Relaxed structures from a DFT study of Hf on Al's site in AlN (P63mc)

They can include metastable forms, forms that only their symmetry keeps from distorting, and reference structures, such as a clean host or a free molecule. Many lattices were held, and may come from another functional. Learned potentials proposed many of the starting structures, and made any amorphous part.

A supercell with the defect (79 Al, 1 Hf and 80 N atoms, charge -1), relaxed in HSE06:
160
Lattice="-12.4285 0 0 6.2142 -5.3817 9.9579 -1.5536 13.4542 0" pbc="T T T"
Al -12.451 1.801 0.02
Al -9.351 1.778 0.032
Al -6.177 1.819 0.035
Al -3.102 1.795 0.001
Al -3.105 7.179 -0.001
Al -10.881 9.84 0.02
Al -4.661 9.866 0.002
Al -1.555 9.866 0.006
Al -9.351 12.537 0.037
Al -12.433 12.554 0.028
N -10.88 -0.904 1.93
N -7.763 -0.907 1.934
N -4.675 -0.888 1.891
N -1.551 -0.887 1.893
N -9.326 1.798 1.929
N -6.198 1.811 1.93
N -3.11 1.799 1.905
N -0.016 1.804 1.925
N -10.874 4.485 1.898
N -7.768 4.474 1.886
N -4.659 4.485 1.886
N -1.556 4.477 1.886
N -9.324 7.175 1.887
N -6.222 7.17 1.877
N -3.104 7.179 1.903
N 0.006 7.172 1.886
N -10.87 9.844 1.926
N -7.771 9.868 1.888
N -4.658 9.869 1.906
N -1.554 9.864 1.912
Al -10.885 0.898 2.49
Al -7.761 0.9 2.487
Al -4.658 0.903 2.501
Al -1.559 0.905 2.498
Al -9.321 3.59 2.495
Al -6.209 3.602 2.504
Al -3.112 3.595 2.494
Al -0.001 3.593 2.493
Al -10.871 6.279 2.485
Al -7.778 6.27 2.464
Al -4.67 6.276 2.465
Al -1.539 6.268 2.458
Al -9.312 8.963 2.501
Al -6.224 8.963 2.465
Al -3.104 8.973 2.499
Al 0.005 8.959 2.492
Al -10.877 11.647 2.495
Al -7.764 11.652 2.505
Al -4.665 11.683 2.457
Al -1.558 11.665 2.492
N -3.11 -1.744 4.337
N -7.794 6.262 4.343
N -4.676 6.28 4.344
N -1.518 6.256 4.337
N -6.219 8.958 4.344
N -9.315 -1.799 4.399
N -6.201 -1.806 4.405
N -0.003 -1.779 4.386
N -7.76 0.897 4.395
N -4.662 0.913 4.396
N -1.558 0.912 4.398
N 1.555 0.899 4.393
N -9.323 3.587 4.392
N -6.213 3.606 4.401
N -3.115 3.606 4.396
N 0.007 3.588 4.39
N 1.556 6.277 4.385
N -9.3 8.964 4.399
N -3.103 8.973 4.424
N 0.015 8.962 4.386
Al -3.089 7.119 4.887
Al -6.245 7.159 4.943
Al -4.699 9.916 4.887
Al -7.756 -0.902 4.982
Al -4.662 -0.881 4.98
Al -1.557 -0.886 4.975
Al 1.562 -0.895 4.978
Al -9.318 1.791 4.975
Al -6.215 1.811 4.984
Al -3.112 1.812 4.987
Al 0.005 1.796 4.977
Al -7.773 4.49 4.984
Al -4.668 4.518 5.021
Al -1.547 4.48 4.976
Al 1.557 4.486 4.981
Al -9.317 7.169 4.982
Al 0.004 7.17 4.975
Al -7.738 9.846 5.023
Al -1.517 9.885 4.976
Al 1.573 9.859 4.984
N -3.214 -3.395 6.729
N -3.007 6.982 6.73
N -6.354 7.096 6.787
N -6.155 -3.625 6.914
N 3.16 -3.592 6.88
N 0.132 -3.514 6.851
N -7.747 -0.902 6.883
N -1.539 -0.869 6.878
N 1.584 -0.873 6.876
N -4.679 -0.841 6.877
N -6.219 1.821 6.883
N -3.111 1.819 6.884
N 0.013 1.79 6.88
N 3.114 1.79 6.878
N -1.527 4.442 6.874
N -7.794 4.461 6.881
N -4.675 4.544 6.912
N 1.555 4.479 6.884
N -9.349 7.166 6.882
N 0.016 7.175 6.879
Hf -3.268 8.875 7.424
Al -6.188 -1.824 7.466
Al 0.034 -1.763 7.46
Al 3.126 -1.798 7.458
Al -3.129 -1.711 7.451
Al -7.757 0.897 7.463
Al -4.672 0.932 7.467
Al -1.553 0.92 7.462
Al 1.568 0.902 7.465
Al -6.211 3.624 7.473
Al -3.13 3.628 7.467
Al 0.013 3.572 7.47
Al 3.104 3.575 7.471
Al -7.815 6.249 7.463
Al -1.505 6.221 7.451
Al 1.551 6.276 7.474
Al -4.706 6.479 7.533
Al -6.057 8.834 7.532
Al 0.05 8.984 7.463
Al 3.156 8.962 7.472
N 1.563 -4.479 9.369
N 4.652 -4.485 9.376
N -6.215 -1.79 9.372
N -3.109 -1.803 9.358
N 0.01 -1.782 9.364
N 3.109 -1.794 9.362
N -4.66 0.898 9.367
N -1.556 0.895 9.362
N 1.558 0.903 9.367
N 4.657 0.896 9.368
N -6.225 3.58 9.378
N -3.108 3.584 9.37
N 0 3.589 9.371
N 3.103 3.588 9.374
N -7.778 6.272 9.374
N -1.567 6.282 9.356
N 1.545 6.278 9.378
N -4.709 -4.48 9.463
N -1.518 -4.466 9.504
N -4.681 6.233 9.461
Al -1.554 -0.906 9.946
Al 1.561 -0.892 9.949
Al 4.662 -0.9 9.945
Al -6.215 1.791 9.949
Al -3.108 1.795 9.948
Al -0.003 1.791 9.945
Al -4.662 -0.899 9.953
Al -1.563 4.486 9.951
Al -0.015 7.182 9.951
Al 3.108 7.18 9.954
